{"formula": "the reaction MoOCl4* → MoCl4* + O* on Mo(321) precovered with 10.8 H per nm²", "case": "1.11 nm² cell", "xc": "harmonic transition-state theory on RPBE//rev-vdW-DF2", "remark": "it may split as it lands; the barrier may be too high, as the path starts above the reactants' lowest state; the layer rearranges into a higher form than its reference, and a lower one may exist; may be too fast, as any rise to the separated fragments isn't counted; further bonds break past the saddle", "log10 of the forward rate constant in s⁻¹ (200 °C)": 9.1, "log10 of the forward rate constant in s⁻¹ (300 °C)": 9.8, "log10 of the forward rate constant in s⁻¹ (400 °C)": 10.2}
{"formula": "decomposition of surface-bound CH3C(CH2)NC(CH3)NC(CH2)CH2 to surface-bound CH3C(CH)NC(CH3)NC(CH2)CH2 and hydrogen adatom on Cu(111)", "xc": "harmonic transition-state theory on rev-vdW-DF2", "remark": "this method missed its lab check on barriers", "log10 of the forward rate constant in s⁻¹ (200 °C)": 2.1, "log10 of the forward rate constant in s⁻¹ (300 °C)": 4.0, "log10 of the forward rate constant in s⁻¹ (400 °C)": 5.3, "log10 of the backward rate constant in s⁻¹ (300 °C, per site at unit coverages)": 7.1}
{"formula": "hydrogen transfer from adsorbed SiH3N(C(CH3)(NCH3))(CH3) to the Co/Si-terminated CoSi(100) surface leaving adsorbed SiH2N(C(CH3)(NCH3))(CH3)", "xc": "harmonic transition-state theory on r²SCAN+rVV10//rev-vdW-DF2", "remark": "the same calculation in rev-vdW-DF2 missed its lab check on barriers; it probably has a faster way to split; the slab's lower magnetic state isn't used", "log10 of the forward rate constant in s⁻¹ (200 °C)": 13.0, "log10 of the forward rate constant in s⁻¹ (300 °C)": 13.0, "log10 of the forward rate constant in s⁻¹ (400 °C)": 13.1, "log10 of the backward rate constant in s⁻¹ (300 °C, per site at unit coverages)": 11.6, "log10 of the reaction probability per collision from the gas (300 °C)": 0.0}
{"formula": "decomposition of surface-bound RhCl(PF3) to surface-bound Rh(PF3) and chlorine adatom on Rh(211)", "xc": "harmonic transition-state theory on rev-vdW-DF2", "remark": "this method missed its lab check on barriers", "log10 of the forward rate constant in s⁻¹ (200 °C)": 12.4, "log10 of the forward rate constant in s⁻¹ (300 °C)": 12.4, "log10 of the forward rate constant in s⁻¹ (400 °C)": 12.4, "log10 of the backward rate constant in s⁻¹ (300 °C, per site at unit coverages)": 10.8}
{"formula": "the reaction cyclo[C(CH2CH3)(SiI3)CHCHCHCH]* → (EtCp)* + SiI3* on Si-terminated CoSi2(111)", "xc": "harmonic transition-state theory on optB88-vdW//rev-vdW-DF2", "remark": "the same calculation in rev-vdW-DF2 missed its lab check on barriers", "log10 of the forward rate constant in s⁻¹ (200 °C)": 3.2, "log10 of the forward rate constant in s⁻¹ (300 °C)": 4.8, "log10 of the forward rate constant in s⁻¹ (400 °C)": 5.9, "log10 of the backward rate constant in s⁻¹ (300 °C, per site at unit coverages)": -4.7, "log10 of the reaction probability per collision from the gas (300 °C)": -5.7}
{"formula": "cyclo[CH(SiI)CHCHCHCH](ad) → Cp(ad) + SiI(ad) on Ni2Si(100) (δ phase, Ni-terminated, b < a < c)", "xc": "harmonic transition-state theory on optB88-vdW//rev-vdW-DF2", "remark": "the same calculation in rev-vdW-DF2 missed its lab check on barriers", "log10 of the forward rate constant in s⁻¹ (200 °C)": 7.3, "log10 of the forward rate constant in s⁻¹ (300 °C)": 8.4, "log10 of the forward rate constant in s⁻¹ (400 °C)": 9.2}
{"formula": "decomposition of surface-bound CH3CNHC to surface-bound CH3CNC and hydrogen adatom on Ru(10-15)", "xc": "harmonic transition-state theory on optB88-vdW//rev-vdW-DF2", "remark": "the same calculation in rev-vdW-DF2 missed its lab check on barriers", "log10 of the forward rate constant in s⁻¹ (200 °C)": 1.1, "log10 of the forward rate constant in s⁻¹ (300 °C)": 3.2, "log10 of the forward rate constant in s⁻¹ (400 °C)": 4.6, "log10 of the backward rate constant in s⁻¹ (300 °C, per site at unit coverages)": 0.9}
{"formula": "reaction H2O* + F* → HF* + OH* on the Co(0001) surface", "xc": "harmonic transition-state theory on rev-vdW-DF2", "remark": "this method missed its lab check on barriers", "log10 of the forward rate constant in s⁻¹ (200 °C, per site at unit coverages)": 10.7, "log10 of the forward rate constant in s⁻¹ (300 °C, per site at unit coverages)": 10.8, "log10 of the forward rate constant in s⁻¹ (400 °C, per site at unit coverages)": 10.9, "log10 of the backward rate constant in s⁻¹ (300 °C, per site at unit coverages)": 11.6}
{"formula": "the reaction star-C4* → CCC* + C* on Si-terminated tetragonal MoSi2(112)", "case": "star-C4: three bare carbon atoms around a fourth", "xc": "harmonic transition-state theory on optB88-vdW//rev-vdW-DF2", "remark": "the same calculation in rev-vdW-DF2 missed its lab check on barriers; the surface itself rearranges", "log10 of the forward rate constant in s⁻¹ (200 °C)": 4.5, "log10 of the forward rate constant in s⁻¹ (300 °C)": 6.1, "log10 of the forward rate constant in s⁻¹ (400 °C)": 7.3, "log10 of the backward rate constant in s⁻¹ (300 °C, per site at unit coverages)": 2.4}
{"formula": "reaction CN* → C* + N* on Ni/Si-terminated NiSi(010) (axes b < a < c)", "xc": "harmonic transition-state theory on optB88-vdW//rev-vdW-DF2", "remark": "the same calculation in rev-vdW-DF2 missed its lab check on barriers", "log10 of the forward rate constant in s⁻¹ (200 °C)": -5.9, "log10 of the forward rate constant in s⁻¹ (300 °C)": -2.6, "log10 of the forward rate constant in s⁻¹ (400 °C)": -0.3, "log10 of the backward rate constant in s⁻¹ (300 °C, per site at unit coverages)": -6.5}
{"formula": "the reaction Mo((CH3)3CNH)((CH3)3CN)(NH3)* → Mo((CH3)3CNH2)((CH3)3CN)(NH2)* on Mo/N-terminated β-Mo2N(001)", "xc": "harmonic transition-state theory on RPBE//rev-vdW-DF2", "remark": "the program warned about an electronic state; further bonds break past the saddle", "log10 of the forward rate constant in s⁻¹ (200 °C)": 1.4, "log10 of the forward rate constant in s⁻¹ (300 °C)": 3.3, "log10 of the forward rate constant in s⁻¹ (400 °C)": 4.7, "log10 of the backward rate constant in s⁻¹ (300 °C)": 2.9}
{"formula": "reaction of NH3* with Br* to form NH2* and HBr* on Si-terminated C49-TiSi2(021) (cell with a < c < b)", "xc": "harmonic transition-state theory on r²SCAN+rVV10//rev-vdW-DF2", "remark": "the same calculation in rev-vdW-DF2 missed its lab check on barriers", "log10 of the forward rate constant in s⁻¹ (200 °C, per site at unit coverages)": 2.5, "log10 of the forward rate constant in s⁻¹ (300 °C, per site at unit coverages)": 4.3, "log10 of the forward rate constant in s⁻¹ (400 °C, per site at unit coverages)": 5.6, "log10 of the backward rate constant in s⁻¹ (300 °C, per site at unit coverages)": 8.9}